{"compound": "VO2", "space_group": "Pnma", "method": "SCAN", "magnetization M [μB/atom]": 0.3}
{"compound": "normal spinel magnesium orthotitanate", "space_group": "Fd-3m, No. 227", "method": "DFT (PBEsol)", "VRH shear modulus G [GPa]": 82.32, "Young's modulus (Voigt–Reuss–Hill average) [GPa]": 210.8, "c11 [GPa]": 251.9, "c12 [GPa]": 114.0, "c44 [GPa]": 92.69}
{"compound": "ordered Hg0.25Cd0.75S0.5Se0.5", "space_group": "Pmm2, No. 25", "method": "PBEsol+D3(BJ)", "enthalpy of formation [eV atom⁻¹]": -0.5}
{"compound": "BaNCTeCl", "space_group": "P2_1/m, No. 11", "system": "-2.4% isotropic strain within the (100) plane", "method": "DFT (PBE)", "elastic strain energy [meV per atom]": 3.297, "mean in-plane normal stress in the tension-positive convention [GPa]": -0.730}
{"compound": "Ir2Ag3Cu11", "space_group": "P3m1, No. 156", "method": "PET-OMat-S (machine-learned potential)", "enthalpy of formation [eV atom⁻¹]": 0.1}
{"compound": "ordered Sn0.5Ge0.5O2", "space_group": "Pnc2, No. 30", "method": "HSE06 hybrid DFT", "computed minimum direct band gap [eV]": 3.249}
{"compound": "Mg2BrCl3", "space_group": "P-1", "method": "r2SCAN meta-GGA", "remark": "doubtful: it includes the strain energy of another functional's geometry", "relative energy vs. Cm ordering [meV per atom]": -1.602}
{"compound": "ZnSiBr6", "system": "sheet", "method": "DFT (PBEsol)", "E_vac − E_CBM [eV]": 4.3}